monoclinic Sc$_2$O$_3$ | r²SCAN | theoretical minimum direct band gap: 4.312 eV; vs measured: Sc2O3 (bixbyite, Ia-3): band gap 6.3 eV
Mg$_3$SnGe$_5$P$_6$ [Cm] | r²SCAN | density of states N(E) averaged over approximately E$_F$ ± 0.4 eV: 0.229 states/eV per atom
Fe$_4$Sb$_4$Se$_3$S [P1], pressure: 5 GPa | GGA-PBEsol | electron effective mass: 0.83 m_0
Ta$_3$MoSe$_8$ [Imm2] | r2SCAN+D3(BJ) | a: 3.417 Å | unit cell dimension b: 25.82 Å | cell length c: 5.927 Å | D$_{calc}$: 8.067 g cm⁻³ | mean nearest-neighbor separation: 2.571 Å | shortest center-to-vertex distance in the Mo coordination polyhedron: 2.553 Å
dreyerite (BiVO$_4$), (100) biaxial strain, ε = -0.8% | HSE | theoretical electronic band gap: 3.81 eV
Zr$_2$Al$_2$C$_3$ [C2/m] | LDA (remark: doubtful: it includes the strain energy of another functional's geometry) | enthalpy of formation: -0.39 eV per atom
ZnSc$_2$SnO$_6$ [R3] | rigid-ion Morse (force field) | lowest ω$_{opt}$(Γ) (< 0 if imaginary): 134.4 cm-1
In$_3$Ga$_2$Sb$_5$ [C2] | SevenNet-l3i5 (machine-learned potential) | modulus of rigidity (Hill average): 14.44 GPa | Young's modulus (Voigt–Reuss–Hill average): 37.95 GPa | Poisson's ratio (Hill): 0.314 | empirically estimated Vickers hardness: 2.181 GPa | polycrystalline P-wave velocity: 3.144 km s⁻¹ | transverse sound velocity v$_t$ of the polycrystalline aggregate: 1.638 km s⁻¹
MgHg$_4$S$_4$Te [I$\bar{4}$m2] | HSE | theoretical minimum direct band gap: 0.364 eV
Ta$_3$Ni [Pm$\bar{3}$n] | r²SCAN | Poisson's ratio (Hill): 0.291 | polycrystalline P-wave velocity: 4.794 km s⁻¹ | transverse sound velocity v$_t$ of the polycrystalline aggregate: 2.605 km s⁻¹ | θ$_D$ from the mean sound velocity: 341.6 K
Cd$_8$S$_5$Se$_2$Te [P3m1] | PET-OMat-S (machine-learned potential) | volume per atom: 28.2 Å^3/atom
Co$_3$Si [Fm$\bar{3}$m] | PBEsol+SOC | density of states N(E) averaged over approximately E$_F$ ± 0.2 eV: 1.409 states/eV per atom | maximum atom-resolved spin moment: 1.429 μB | largest single-atom μ$_{orb}$ (magnitude): 0.123 μB